Computed values

splitting of surface-bound SiH3CH3 into adsorbed SiH2CH3 and one hydrogen adatom on the silicon-terminated (112) face of tetragonal WSi2 precovered with 18.5 tungsten atoms per square nanometer, 1.24 nm² of surface per periodic cell by RPBE//rev-vdW-DF2 (remark: an adsorbed state may be short-lived; the barrier may be far too high, as the path may not begin at the reactant's lowest pose; the layer is metastable; the barrier may be far too high, as the top wasn't joined to the reactant; no saddle, as the path falls straight to the products) => maximum energy along the proposed path relative to the separately adsorbed products 1.66 eV
Si substituting for C close to the interface between SiO2 and 4H-SiC(11-20), site coordinated to 4 Si in the 4H-SiC layer, at a distance of 0.5 Å from interface 1 by HSE06 (remark: one site in one model; involves a charge that breaks a bond of the interface's own) => total spin magnetization in charge state +1 1 μ_B, minimum bond length at the Si atom (Si–O bond), charge state +1 1.630 Å, IAO partial charge on Si (charge state +1) 0.81 e, largest Hirshfeld atomic magnetic moment, on Si, in charge state +1 0.30 μ_B
hydroxylated wurtzite ZnO(10-10) with 3.0 on-top OH, 3.0 μ-OH and 3.0 H2O per square nanometre, C atom (in C2H5Zn; bonded to 3 H and C) of the adsorbed product of the step O-H* + ZnEt2 → O-ZnEt* + C2H6, adsorption density 0.75 nm⁻² by PBEsol ΔSCF on r²SCAN+rVV10 geometries (remark: not checked against measurements; the product may have lower forms) => C 1s CLS referenced to C bonded to 3 H and C in the free ZnEt2 molecule -1.03 eV
Ga-on-Si substitution near the SiO2/polar Al0.25Ga0.75N interfaces, 5.8 Å from the N-face Al0.25Ga0.75N (000-1) interface (interface 2) into the amorphous SiO2, bonded to 4 O by TASK (remark: one site in one model; includes a wider rearrangement of the stack; involves a charge at which the stack's own anions bond to each other; not converged with the cell's size; the same calculation in HSE06 missed its lab check) => effective correlation energy U for defect charge q = +1 0.18 eV
the reaction RhCl3* → RhCl2* + Cl* on Rh(111) precovered with 7.9 NH per nm², 1.01 nm² cell by rev-vdW-DF2 (remark: the layer rearranges into a higher form than its reference, and a lower one may exist) => r(Rh···Cl) of the scissile bond in the transition structure 2.93 Å, magnitude of the TS imaginary frequency with the slab atoms held fixed 95 cm-1, Bader charge on the adsorbate in the transition state (net) -0.87 e, ZPE correction to E_a,fwd -0.02 eV
(110) surface of NiF2, reaction Ni(NMe2)* + F* → Ni vacancy + NiF(NMe2)(g) at a top Ni atom (originally bonded to 5 F), simulation cell with a 1.20 nm² cross-section parallel to the surface by rev-vdW-DF2//r²SCAN+rVV10 (remark: not checked against measurements) => energy required for desorption of the etch product 3.19 eV
Co_5 on H-terminated α-cristobalite SiO2(101) (Si-H density 4.9 nm⁻²), most stable three-dimensional or standing geometry by r²SCAN+rVV10 (remark: may include a change of the surface itself; the heaped form may be barely stable, or a saddle) => shortest Co-Co distance in the cluster 2.26 Å, d_min to surface H 1.58 Å, Bader net charge on the supported cluster (positive = electron-deficient) 0.35 e, Hirshfeld-partitioned net spin moment on the supported cluster 7.5 μ_B, E_adh, frozen free-cluster reference (positive = bound) 1.16 eV
La substituting for Zr in amorphous Zr41Si11N48, site average by RPBE on r²SCAN geometries (remark: not checked against measurements; a learned potential made the glass) => E_sub with μ_La and μ_Zr set to the bulk elements 1.20 eV